Simulation summary

Formula, System, Functional, Remark, Result
"clean (010) face of orthorhombic NiSi (Pnma, shortest axis b)", "surface Ni atom (bonded to H and 4 Si, and to Si of the adsorbate; 0.2 Å above the adsorbate-free surface's top heavy atom) beside reacted trisilylamine (split into H7NSi3 (on Ni and Si), H (on Si) and H (on Ni)), adsorbed at a surface density of 0.89 × 10¹⁴ per cm²", r²SCAN+rVV10, "the thin slab distorts; the surface is metastable, as it has a lower form; other products may be lower", internuclear distance of the nickel-hydrogen bond 1.52 Å; shortest Ni–Si bond 2.26 Å; d_max(Ni–Si) 2.38 Å; surface–adsorbate Ni–Si bond length 2.23 Å
bare (110) face of NiAl, "surface Ni atom (bonded to H, 6 Al and 4 Ni; 0.1 Å below the adsorbate-free surface's top heavy atom; one of 2 alike) beside adsorbed atomic H, adsorbed at a surface density of 1.08 × 10¹⁴ per cm²", r²SCAN+rVV10, -, internuclear distance of the nickel-hydrogen bond 1.68 Å; shortest Ni–Al bond 2.40 Å; d_max(Ni–Al) 2.52 Å; shortest Ni–Ni bond length 2.71 Å; longest Ni-Ni bond distance 2.92 Å